Simulation summary

a-HfO₂ (6.7 OH/nm²), HfCl4 adsorbed on a full inhibitor layer of hexafluoroacetylacetone (enol) (bound by Hhfac + OH* → C5HO2F6* + H2O; 2.5 per nm²), less one molecule per cell,, 1.19 nm² cell, gas at 10 Pa by transition-state theory on optB88-vdW//r²SCAN+rVV10 (remark: not checked against measurements; one patch of a glass that a learned potential made; the reference layer relaxed to a lower form; with estimated vibrations) → log10 θ_eq of the intact molecule at 250 °C, neglecting reactions -0.1
methylated amorphous SiO₂ with 2.8 Si-CH₃/nm² and 1.4 OH/nm² (model of SiOCH), bis(1-dimethylamino-2-propoxo)copper adsorbed on a full inhibitor layer of (dimethylamino)trimethylsilane (bound by SiMe3(NMe2) + H* → SiC3H9* + C2H7N; 0.7 per nm²), 1.45 nm² cell, gas at 10 Pa by transition-state theory on r²SCAN+rVV10 (remark: not checked against measurements; one patch of a glass that a learned potential made; the slab may have a lower form; with estimated vibrations) → log10 θ_eq of the intact molecule at 250 °C, neglecting reactions -7.5
pristine Mo(110), bis(cyclopentadienyl)dimethylhafnium adsorbed, 1.12 nm² cell, gas at 10 Pa by transition-state theory on rev-vdW-DF2//r²SCAN+rVV10 (remark: this method missed its lab check on desorption; the adsorbed molecule has a nearly broken bond) → log10 θ_eq of the intact molecule at 250 °C, neglecting reactions 0.0
bare Ru(0001), tricarbonyl(trimethylenemethane)ruthenium adsorbed on a full inhibitor layer of pinacolborane (bound by HBpin → BC6H12O2* + ½ H2; 2.5 per nm²), 1.57 nm² cell, gas at 10 Pa by transition-state theory on r²SCAN+rVV10 (remark: not checked against measurements; with estimated vibrations) → log10 θ_eq of the intact molecule at 250 °C, neglecting reactions -9.6
pristine W(110), tetrakis(dimethylamido)hafnium adsorbed on a full inhibitor layer of butanethiol (bound by BuSH → C4H9S* + ½ H2; 6.1 per nm²), 1.48 nm² cell, gas at 10 Pa by transition-state theory on optB88-vdW//r²SCAN+rVV10 (remark: not checked against measurements; with estimated vibrations) → log10 θ_eq of the intact molecule at 250 °C, neglecting reactions -9.6
a-Al₂O₃ (F coverage: 7.2 nm⁻²), MoCl5 adsorbed on a full inhibitor layer of aniline (bound by aniline → aniline*; 0.9 per nm²), 1.11 nm² cell, gas at 10 Pa by transition-state theory on optB88-vdW//r²SCAN+rVV10 (remark: not checked against measurements; one patch of a glass that a learned potential made; the slab has a lower form; with estimated vibrations) → log10 θ_eq of the intact molecule at 400 °C, neglecting reactions -7.1
clean TiN (100) facet, hydridodimethylaluminium adsorbed on a full inhibitor layer of butanethiol (bound by BuSH → C4H9S* + ½ H2; 5.6 per nm²), less one molecule per cell,, 1.78 nm² cell, gas at 10 Pa by transition-state theory on optB88-vdW//r²SCAN+rVV10 (remark: not checked against measurements; the reference layer relaxed to a lower form; with estimated vibrations) → log10 θ_eq of the intact molecule at 250 °C, neglecting reactions -4.7
amorphous Si3N4 with 4.3 NH2 and 4.3 NH per nm², carrying the product of N-H* + Ru(EtCp)(NC4H4) → N-Ru(EtCp)* + pyrrole, H2 adsorbed, 1.16 nm² cell, gas at 10 Pa by transition-state theory on optB88-vdW//r²SCAN+rVV10 (remark: not checked against measurements; one patch of a glass that a learned potential made; the precursor's own reaction is doubtful; the slab has a lower form) → log10 θ_eq of the intact molecule at 250 °C, neglecting reactions -7.3
pristine Cu(111), Si2Cl6 adsorbed on a full inhibitor layer of aniline (bound by aniline → C6H6N* + ½ H2; 5.4 per nm²), less one molecule per cell,, 1.48 nm² cell, gas at 10 Pa by transition-state theory on rev-vdW-DF2//r²SCAN+rVV10 (remark: not checked against measurements; with estimated vibrations) → log10 θ_eq of the intact molecule at 400 °C, neglecting reactions -11.6
bare cubic TaN(100), distorted, pentakis(dimethylamido)tantalum adsorbed on a full inhibitor layer of acetic acid (bound by AcOH → C2H3O2* + ½ H2; 5.2 per nm²), less one molecule per cell,, 1.54 nm² cell, gas at 10 Pa by transition-state theory on rev-vdW-DF2//r²SCAN+rVV10 (remark: not checked against measurements; its electronic state is in doubt; the ideal slab's distortion is peculiar to this cell; with estimated vibrations) → log10 θ_eq of the intact molecule at 250 °C, neglecting reactions -7.8
amorphous WO3 with 4.1 OH per nm² (a model of tungsten's native oxide), H2O adsorbed on a full inhibitor layer of ethanol (bound by EtOH + OH* → C2H5O* + H2O; 3.4 per nm²), 1.46 nm² cell, gas at 10 Pa by transition-state theory on HSE06-D3(BJ)//r²SCAN+rVV10 (remark: r2SCAN+rVV10 missed its lab check on layers' densities and losses; one patch of a glass that a learned potential made) → log10 θ_eq of the intact molecule at 250 °C, neglecting reactions -8.1
hydroxylated monoclinic ZrO2(-111), with 4.5 bridging OH per nm², carrying the product of Ru(C6H6)(chd) → Ru(C6H6)* + chd, H2 adsorbed, 1.33 nm² cell, gas at 10 Pa by transition-state theory on r²SCAN+rVV10 (remark: not checked against measurements) → log10 θ_eq of the intact molecule at 250 °C, neglecting reactions -8.1
pristine Ta(110), HfCl4 adsorbed on a full inhibitor layer of aniline (bound by aniline → C6H6N* + ½ H2; 2.4 per nm²), 1.23 nm² cell, gas at 10 Pa by transition-state theory on optB88-vdW//r²SCAN+rVV10 (remark: not checked against measurements; with estimated vibrations) → log10 θ_eq of the intact molecule at 250 °C, neglecting reactions -5.6
(0001) surface of wurtzite CoO bearing 5.7 bridging OH groups per square nanometre, representing cobalt native oxide, MoO2Cl2 adsorbed on a full inhibitor layer of butanethiol (bound by BuSH + OH* → C4H9S* + H2O; 5.7 per nm²), less one molecule per cell,, 1.40 nm² cell, gas at 10 Pa by transition-state theory on HSE06-D3(BJ)//r²SCAN+rVV10 (remark: not checked against measurements; it binds more strongly between the inhibitors; rates may be too high at low temperature; with estimated vibrations) → log10 θ_eq of the intact molecule at 400 °C, neglecting reactions -10.0
bare NiSi(010) surface, indexed in Pnma with b as the shortest axis, bis(ethylcyclopentadienyl)ruthenium adsorbed, 1.13 nm² cell, gas at 10 Pa by transition-state theory on optB88-vdW//r²SCAN+rVV10 (remark: not checked against measurements; crowded by its periodic images; the adsorbed molecule has a nearly broken bond; the slab has a lower form) → log10 θ_eq of the intact molecule at 250 °C, neglecting reactions 0.0
amorphous Ta₂O₅ with 4.7 OH/nm² after O-H* + Mo(C₆H₆)₂ → O-Mo(C₆H₆)(C₆H₆·H)*, H2 adsorbed, 1.27 nm² cell, gas at 10 Pa by transition-state theory on rev-vdW-DF2//r²SCAN+rVV10 (remark: not checked against measurements; one patch of a glass that a learned potential made; the slab has a lower form) → log10 θ_eq of the intact molecule at 250 °C, neglecting reactions -7.5